First-principles data

Calculations on orthorhombic Rh₄Pt (Immm, #71) with DFT-r2SCAN yield an adsorption energy of O by r2SCAN of 0.24 eV, an adsorption energy of CO by r2SCAN of -2.20 eV and an adsorption energy of O less that of CO by r2SCAN of 2.438 eV.